When the Ti atom occupying one Al site at a Σ11 (113)/[1-10] symmetric tilt grain boundary in Cu3Au-type Al3Sc (one segregated atom for every 1.11 nm² of boundary) is calculated with DFT-PBEsol (remark: not checked against measurements), the ΔE_seg for the lowest-energy segregation site, bulk Al3Sc substitutional reference (negative = attractive) is -0.22 eV.